DFT results

band alignment in G0W0 (on r2SCAN's bands) predicts that CsNdTe2 (0001) (space group P63/mmc) (remark: about 2.3 eV more on a face of like energy; 4f levels left out) has an ionisation energy by G0W0 of 2.77 eV and an electron affinity by G0W0 at the most stable face of 0.23 eV.
G0W0@r2SCAN, with the vacuum from r2SCAN gives the (110) surface of KLi3Ba2Y2ZrO9 (space group C2221) (remark: about 0.9 eV more on a face of like energy) an ionisation energy by G0W0 of 5.68 eV and an electron affinity by G0W0 of -0.29 eV.
band alignment in G0W0 (on r2SCAN's bands) predicts that BiScSnO6 (110) (space group P42nm) has an ionisation energy by G0W0 of 8.99 eV and an electron affinity by G0W0 at the most stable face of 6.39 eV.
band alignment in G0W0 (on r2SCAN's bands) gives the (001) surface of BaSrBe4N4 (space group I4/mcm) an ionisation energy by G0W0 of 2.31 eV and an electron affinity by G0W0 at the most stable face of -0.33 eV.
band alignment in G0W0 (on r2SCAN's bands) gives cubic zirconium tungstate (210) (space group P213) (remark: a learned potential puts a cut that couldn't be used 0.22 J/m² lower) an ionisation energy by G0W0 of 9.81 eV and an electron affinity by G0W0 at the most stable face of 3.80 eV.
band alignment in G0W0 (on r2SCAN's bands) predicts that CsSi3BP4 (001) (space group P21/m) has an ionisation energy by G0W0 of 2.32 eV and an electron affinity by G0W0 at the most stable face of -0.19 eV.
band alignment in G0W0 (on r2SCAN's bands) predicts that PbTiO4 (10-1) (space group P21/c) (remark: about 1.2 eV more on a face of like energy) has an ionisation energy by G0W0 of 8.22 eV and an electron affinity by G0W0 at the most stable face of 6.00 eV.
band alignment in G0W0 (on r2SCAN's bands) gives the (001) surface of La2O2Te (space group I4/mmm) an ionisation energy by G0W0 of 6.99 eV and an electron affinity by G0W0 of 3.71 eV.
band alignment in G0W0 (on r2SCAN's bands) predicts that GeSiO4 (01-12) (space group P3121) has an ionisation energy by G0W0 of 10.54 eV and an electron affinity by G0W0 at the most stable face of 2.34 eV.
G0W0@r2SCAN, with the vacuum from r2SCAN gives LiCdZn7GaSe2S8 (001) (space group P21) an ionisation energy by G0W0 of 6.95 eV and an electron affinity by G0W0 of 4.18 eV.
band alignment in G0W0 (on r2SCAN's bands) predicts that SrNdGaO4 (100) (space group Pna21) (against: CdTe) (remark: 4f levels left out) has an ionisation energy by G0W0 of 5.98 eV, an electron affinity by G0W0 of -0.13 eV, a barrier for electrons from CdTe by G0W0 at the most stable face of 4.62 eV, a barrier for holes from CdTe by G0W0 at the most stable face of -0.32 eV and a limiting barrier from CdTe by G0W0 of -0.32 eV.
band alignment in G0W0 (on r2SCAN's bands) gives WMoO6 (102) (space group P21) an ionisation energy by G0W0 of 9.77 eV and an electron affinity by G0W0 at the most stable face of 6.48 eV.
band alignment in G0W0 (on r2SCAN's bands) gives beta-gallium(II) sulfide (0001) an ionisation energy by G0W0 of 6.70 eV. Measurements on GaS (P63/mmc) find an ionisation energy of 6.5 eV.
band alignment in G0W0 (on r2SCAN's bands) gives CdZn7P16 (001) (space group C2) an ionisation energy by G0W0 of 5.25 eV and an electron affinity by G0W0 at the most stable face of 3.10 eV.
band alignment in G0W0 (on r2SCAN's bands) predicts that Li2HgCl4 (010) (space group Imma) (remark: from the mean of two faces 0.6 eV apart) has an ionisation energy by G0W0 of 8.70 eV and an electron affinity by G0W0 at the most stable face of 4.16 eV.
band alignment in G0W0 (on r2SCAN's bands) gives Hg2(SO4)F2 (20-1) (space group C2/c) an ionisation energy by G0W0 of 9.17 eV and an electron affinity by G0W0 of 5.89 eV.
band alignment in G0W0 (on r2SCAN's bands) gives BiMoO4Cl (010) (space group Pca21) an ionisation energy by G0W0 of 9.24 eV and an electron affinity by G0W0 at the most stable face of 5.36 eV.
band alignment in G0W0 (on r2SCAN's bands) predicts that the (001) surface of BeCrV2B2O12 (space group C2) (remark: from the mean of two faces 0.6 eV apart) has an ionisation energy by G0W0 of 9.96 eV and an electron affinity by G0W0 at the most stable face of 5.69 eV.
band alignment in G0W0 (on r2SCAN's bands) gives the (0001) surface of BiSbO3(SeO4) (space group P-3) an ionisation energy by G0W0 of 10.72 eV and an electron affinity by G0W0 of 6.04 eV.
band alignment in G0W0 (on r2SCAN's bands) predicts that CsAl7Sb4As2Te2 (001) (space group I-4m2) has an ionisation energy by G0W0 of 2.28 eV and an electron affinity by G0W0 at the most stable face of 0.31 eV.
band alignment in G0W0 (on r2SCAN's bands) gives InGa5O8F2 (001) (space group C2/m) an ionisation energy by G0W0 of 10.56 eV and an electron affinity by G0W0 at the most stable face of 6.12 eV.
band alignment in G0W0 (on r2SCAN's bands) gives GeAs2O7 (100) (space group P21/c) an ionisation energy by G0W0 of 10.38 eV and an electron affinity by G0W0 at the most stable face of 4.39 eV.
band alignment in G0W0 (on r2SCAN's bands) predicts that TlGa5O8F2 (001) (space group C2/m) has an ionisation energy by G0W0 of 11.02 eV and an electron affinity by G0W0 at the most stable face of 8.33 eV.
band alignment in G0W0 (on r2SCAN's bands) gives the (100) surface of Ga3SbO6F2 (space group Cmmm) (remark: about 0.3 eV more on a face of like energy) an ionisation energy by G0W0 of 9.80 eV and an electron affinity by G0W0 at the most stable face of 5.56 eV.